With r²SCAN+rVV10, we obtain for tetragonal (P42/nmc) HfO2 with Y on 12.5% of the cation sites and compensating vacancies on 3.12% of the O sites, with the dopants filling adjacent cation planes in turn, normal to the polar phase's a axis (stress-free, Hf28Y4O62 cell) (remark: the tetragonal cell is distorted, and is tetragonal only on average) a pseudocubic lattice parameter, shortest axis of 5.082 Å, a second-longest pseudocubic lattice parameter of 5.113 Å and a largest pseudocubic lattice parameter of 5.152 Å.
With HSE06 on r²SCAN geometries, we obtain for an O atom (bonded to 1 In, 1 Ga and 1 Zn at 1.83 to 2.21 Å) (the higher in coupling of 2 such) in amorphous InGaZnO_x (In/Ga/Zn molar ratio 4/2/3) (defect-free, quenched sample 3) (remark: such values missed their lab check; a learned potential made the glass) a C_Q(¹⁷O) of 6.00 MHz.
With r2SCAN, we obtain for a free-standing 0.55 nm thick (0001) film of Pd2Si (P-62m) (3 atomic layers, both faces Pd/Si-terminated and cut 1.75 Å above the next Pd/Si layer, 300 K, current along [11-20], by projection on atomic spheres) a G_layer/G_total (ballistic, layer 1 from the top, Pd/Si) of 34.2 % and a G_layer/G_total (ballistic, layer 2 from the top, Pd/Si) of 31.6 %.
With RPBE, we obtain for O diffusion along the Σ13 (31-40)[0001] symmetric tilt grain boundary in hcp Ru (remark: the same calculation in r2SCAN missed its lab check) a segregation energy referenced to the solute's lowest-energy site in bulk Ru (negative values favor segregation) of -1.72 eV.
Calculations on the point defect Re_{Mg} in rock-salt magnesia (with the pure elements as reservoirs) with rev-vdW-DF2 with HSE06 band edges (remark: not checked against measurements) yield a formation energy ΔE_f with the Fermi level at the center of the bandgap of 6.24 eV and a defect charge state q (E_F at midgap) of 2 e.
With LAK on r²SCAN geometries, we obtain for an O atom (bonded to 2 In and 2 Zn; 3.35 Å from the defect) (the lower in coupling of 2 such) at interstitial H (charge -1; as a hydroxyl; nearest metals Zn at 2.3 Å, Zn at 2.4 Å, In at 2.7 Å, Zn at 2.7 Å and Zn at 2.8 Å) in In-Zn-O in the amorphous phase (In:Zn at. ratio 1:3) (remark: such values missed their lab check; a learned potential made the glass; it may ionize in a larger cell; metals trap two of the electrons, and in HSE06 such forms are almost never as stable as charge +1; the sign means little, as η is near 1) a C_Q(¹⁷O) of -1.66 MHz.
Calculations on the band of the antisymmetric Si-O stretch of OH bonded to Si (mixed with the bend of OH bonded to Si; motion of the slab's own bonds; one mode per cell) at the reacting site before the step O-H* + SiMe3Cl → O-SiMe3* + HCl on amorphous SiO2 surface with 4.1 OH groups per nm² (1.5 nm² cell) with PBEsol (remark: one small patch, and a learned potential made the glass) yield an average bond length for the stretching mode of 1.620 Å.
Calculations on AlYSi (Cmcm) (r2SCAN structure, axes a < c < b) with PBEsol yield a Sharvin conductance per unit area through the (001) plane of 0.374 ×10¹⁵ S/m², a Sharvin conductance per unit area through the (100) plane of 0.504 ×10¹⁵ S/m², a Sharvin conductance per unit area through the (010) plane of 0.269 ×10¹⁵ S/m², a Sharvin conductance per unit area through the (110) plane of 0.478 ×10¹⁵ S/m², a Sharvin conductance per unit area through the (101) plane of 0.452 ×10¹⁵ S/m² and a Sharvin conductance per unit area through the (011) plane of 0.362 ×10¹⁵ S/m².
Calculations on lone yttrium adatom on suspended monolayer graphene with a carbon monovacancy (where it lands) with r²SCAN+rVV10 yield a net Bader charge of Y of 1.64 e and a r_min(Y–C) of 2.19 Å.
With r²SCAN+rVV10//rev-vdW-DF2, we obtain for an adlayer of acac on Mo(321) (1.11 nm² cell, acac: acetylacetonate) (remark: not checked against measurements) an adlayer formation energy per adsorbate at 0.9 nm⁻², from CH4(g), H2O(g) and H2(g) of 2.22 eV, an adlayer formation energy per adsorbate at 1.8 nm⁻², from CH4(g), H2O(g) and H2(g) of 2.18 eV, an adlayer formation energy per adsorbate at 2.7 nm⁻², from CH4(g), H2O(g) and H2(g) of 2.54 eV and an adlayer formation energy per adsorbate at 3.6 nm⁻², from CH4(g), H2O(g) and H2(g) of 2.87 eV.
With PBEsol, we obtain for Sb_6 supported on CH3-passivated Si(111), every top-layer Si atom capped by a single CH3 (lowest form found, unreacted with the surface) (remark: the same calculation in r2SCAN+rVV10 missed its lab check) a −E_form per atom of the adsorbed cluster, relative to isolated adatoms (positive = stable) of 2.56 eV, a dissociation energy for loss of one atom as an isolated adatom of 3.17 eV, an E_b/n relative to isolated gas-phase atoms (positive = bound) of 2.61 eV, an energy required to break up into separate 4- and 2-atom clusters on the surface of 1.48 eV and an energy required to break up into separate 3- and 3-atom clusters on the surface of 3.16 eV.
Calculations on the second transition state in the aqueous cleavage of the Si-N bond of Si(OH)3-NHSiH3 (a cluster model of silicon nitride) by HF2⁻ with NH4⁺ (3 further explicit waters, etchant at 1 mol/L, its parts already together, associative path; at this point: H transfer) with ωB97M-V/SMD//B3LYP-D4 yield a Wiberg bond order between the central Si and the leaving N of 0.60, an IAO partial charge of the central Si of 1.88 e and a leaving N atom charge (IAO) of -1.08 e.
Calculations on the gas-phase dissociative ionization e⁻ + Mo(EtCp)(CO)(NO) → Mo(EtCp)(CO) + NO⁺ + 2 e⁻ with B2GP-PLYP-D3(BJ)//ωB97X-D3(BJ) (remark: not checked against measurements; spin-contaminated) yield a 0 K thermochemical limit for the reaction of 13.26 eV.
With LAK on r²SCAN geometries, we obtain for a Ga atom (neighbours O at 1.81, 1.85, 1.87 and 1.96 Å; nearest metal Ga at 2.80 Å; 4.53 Å from the defect) at an O vacancy (charge +1; the missing O was bonded to 3 Ga; nearest metals Ga at 1.7 Å, Ga at 2.3 Å, Ga at 3.1 Å, Ga at 3.3 Å and Ga at 3.6 Å) in amorphous Ga2O3 (remark: a learned potential made the glass; this form is never the stable one in HSE06) a l = 0 component of the spin population in the atom's PAW augmentation sphere of 0.002 electrons, a p-projected spin density integrated over the atomic PAW sphere of 0.004 electrons and a d-orbital spin population in the atom's PAW sphere of 0.002 electrons.
With PBE0-D3(BJ), we obtain for the gas-phase reaction In(OtBu)3 → In(OtBu)2 + OtBu an In-O bond length to the leaving ligand in the reactant of 1.980 Å, a total Wiberg-Mayer bond index to the leaving ligand of 0.78, a relaxed force constant of the cleaved bond, before cleavage of 287 N/m, a Bader charge of the leaving ligand in the reactant of -0.60 e and a vertical electronic dissociation energy (unrelaxed fragments) of 309 kJ/mol.
With r²SCAN+rVV10, we obtain for initially unpassivated RuAl(110) with oxygen adsorbed to an areal density of 4.0 atoms/nm² (1.00 nm² cell) (remark: r2SCAN+rVV10's magnetism here may be an artefact; this coverage is unstable against its neighbours, or a lower structure was missed) a total number of ruptured back bonds in the cell of 0.0.